Calculations on a random alloy of (Ni0.25Co0.75)2GeO4 in No. 227 with r²SCAN+U yield an average volume per atom of 10 A^3/atom.
With r²SCAN+rVV10, we obtain for PdSbTe3 in No. 12 an average volume per atom of 28 A^3/atom.
Calculations on SrSb2 in No. 11 with r²SCAN+rVV10 yield an average volume per atom of 32 A^3/atom.
With r²SCAN+rVV10, we obtain for GdAtBr2 in No. 12 an average volume per atom of 39 A^3/atom.
With r²SCAN+rVV10, we obtain for a random alloy of Mo0.85Ru0.15S2 in No. 160 an average volume per atom of 18 A^3/atom.
With r2SCAN meta-GGA, we obtain for a random alloy of MgTi0.75Ge0.25O3 in No. 148 an average volume per atom of 10 A^3/atom.
Calculations on a random alloy of Sr0.333Ca2.667SiO in Pnma with r²SCAN+rVV10 (remark: The cell didn't keep the structure that is given, since the atoms of one kind of site moved 0.18 Å together, so its values are those of a distorted form) yield an average volume per atom of 21 A^3/atom.
Calculations on a random alloy of MgAlRhO4 in No. 227 with r2SCAN meta-GGA yield an average volume per atom of 10 A^3/atom.
Calculations on BaSn2Sb2 in No. 166 with r²SCAN+rVV10 yield an average volume per atom of 39 A^3/atom.
With r2SCAN meta-GGA, we obtain for Sm2ErYP4 in No. 10 an average volume per atom of 24 A^3/atom.
With r2SCAN meta-GGA, we obtain for a random alloy of SrZr0.875Sn0.125O3 in No. 140 (remark: The cell didn't keep the structure that is given, since the atoms of one kind of site moved 0.36 Å together, so its values are those of a distorted form) an average volume per atom of 14 A^3/atom.
Calculations on a random alloy of Nb3Se2S2 in No. 176 with r2SCAN meta-GGA yield an average volume per atom of 21 A^3/atom.